formula  system  functional  remark  reaction energy E_rxn, non-interacting separate adsorbates [eV]
the reaction Ir(acac)(CO)2* + O* → Ir(acac)(CO)* + CO2* on Ir(100)  acac: acetylacetonate  rev-vdW-DF2  this method puts whole depositions too far uphill  0.13